Crystal & Space group & Method & Remark & Energy of mixing from LaZnHfAs3 and LaHgHfAs3 in the P21/m structure [meV/atom] \\
\hline
La2ZnHgHf2As6 & Pm & TM & doubtful: it includes the strain energy of another functional's geometry & 5.521 \\